Calculated properties

crystal & symmetry & system & method & remark & result & experiment \\
\hline
Sn4PbS3Te2 & R3m & (11-20) surface, 8.6 Å film & HSE06 hybrid DFT & - & electron affinity χ 3.4 eV & - \\
carbon & Fmmm, orthorhombic & neutral Cᵢ defect, 24-atom cell, from the pure elements & rev-vdW-DF2 & - & ΔE_f 7.2 eV & - \\
α-gallium oxide & R-3c, rhombohedral & (0001) slab, 6.7 Å film & HSE06@PBE & - & electron affinity χ 3.6 eV & Ga2O3 (β): electron affinity = 4 eV (bulk) \\
SnSi₅C₆ & P3m1, trigonal & neutral v_C defect (site 3 of 6), 48-atom cell, from the pure elements & DFT-LDA & doubtful: it includes the strain energy of another functional's geometry & ΔE_f 0.0 eV & - \\